DFT results

At the r2SCAN ΔSCF level, an O atom (bonded to 1 Si at 1.65 Å and 1 Ta at 1.92 Å with an angle of 156°; 2.2 Å into the amorphous SiO2 from the electrode's outer plane) in a stack of amorphous SiO2 between TaN(001) electrodes with 4.0 more O per nm² (remark: atoms' shifts narrowly missed their lab check; one small model of the interface; the shift's zero is unsure by a few tenths of an eV) shows a core-level shift (CLS) of O 1s from its mean binding energy in amorphous SiO$_2$ between 3 and 5.5 Å from the metal of -1.34 eV. At the HSE06 ΔSCF on r2SCAN geometries level, an O atom (neighbours Zn at 1.94 Å (which has 4 O), In at 2.05 Å (5 O), Zn at 2.16 Å (4 O), In at 2.23 Å (6 O); 2.89 Å from the defect) at an O vacancy holding one H (charge +1; as H on metal; the missing O was bonded to 1 In and 3 Zn; nearest metals Zn at 1.9 Å, Zn at 2.0 Å, Zn at 2.2 Å, In at 2.4 Å and Zn at 3.0 Å) in a-InZnO (In:Zn = 1:1) (remark: not checked against measurements; a learned potential made the glass; without the cell's charged background, about 0.2 eV higher per unit of positive charge) shows an O 1s binding energy relative to the average for oxygen in the defect-free film of -0.20 eV.